When cubic CuCo4GaS8 (F-43m) is calculated with r²SCAN, the nearest neighbours (Co–S) is 2.23 Å, the nearest neighbours (Cu–S) is 2.29 Å and the nearest neighbours (Ga–S) is 2.29 Å.